Within r²SCAN, CoNi4AsTe2 (space group R-3m, #166) is found to have a formation energy from the elements of -0.11 eV per atom.

A (110) slab of ZrNi2 (space group Fd-3m, #227) (no spin) was studied in r²SCAN, where its γ_surf equals 2.23 J m-2.

CaSnCl6 (space group R-3) was studied in r²SCAN, where its net magnetic moment μ equals 0.00 μB/atom.

Within r²SCAN, Nb2Ni3P4 (space group P-3m1, #164) is found to have a net magnetic moment μ of 0.00 μB/atom.

Within r²SCAN, a (001) slab of MgHfTa2N4 (space group Pmma, #51) is found to have a γ_surf of 2.47 J m-2.

Within r2SCAN+rVV10, CuCoIn2Se5 (space group Pm, #6) is found to have a formation energy from the elements of -0.45 eV per atom.

Within r2SCAN+rVV10, PbTiO4 (space group Cmmm, #65) is found to have a net magnetic moment μ of 0.00 μB/atom.

Within r2SCAN, from the elastic constants, Zr2VAl3 (space group P63/mmc) is found to have a longitudinal elastic wave velocity of the polycrystalline aggregate of 7.05 km s⁻¹, a transverse elastic wave velocity v_t of the polycrystalline material of 4.33 km s⁻¹ and a Debye temperature θ_D calculated from elastic constants of 544 K.